Calculated properties

Compound & System & Functional & Remark & Result \\
\hline
the reaction Ru(CH3C(CH2)C(CH2)CH2)* → Ru* + CH3C(CH2)C(CH2)CH2* on Al-terminated RuAl(100) & - & rev-vdW-DF2 & this method puts whole depositions too far uphill & ΔE$_{rxn}$ (species adsorbed separately) 0.57 eV \\
methyl-terminated amorphous SiO$_{2}$ with residual OH (2.8 Si-CH$_{3}$ and 1.4 OH per nm²), a model of SiOCH & reaction [C4H10O3Si]H* + Ru(EtCp)2 → [C4H10O3Si]Ru(EtCp)* + EtCpH (Ru(EtCp)2 = bis(ethylcyclopentadienyl)ruthenium) at a full inhibitor layer of butyltrihydroxysilane (bound by Si(nBu)(OH)3 → SiC4H11O3* + H*; 2.8 per nm²), less one molecule per cell,, simulation cell cross-section 1.45 nm² & HSE06-D3(BJ)//r²SCAN+rVV10 & not checked against measurements; one patch of a glass that a learned potential made; the separated products may be too high; the slab may have a lower form & overall energy change of reaction from isolated reactants to isolated products 1.77 eV \\
CH$_{4}$(a) → CH$_{3}$(a) + H(a) on the Ir(111) facet & - & r²SCAN+rVV10//rev-vdW-DF2 & not checked against measurements & ΔE$_{rxn}$ (species adsorbed separately) -0.25 eV \\
SiF$_{2}$CH$_{3}$(a) → SiFCH$_{3}$(a) + F(a) on the W(110) facet & - & optB88-vdW//rev-vdW-DF2 & not checked against measurements & ΔE$_{rxn}$ (species adsorbed separately) 0.21 eV \\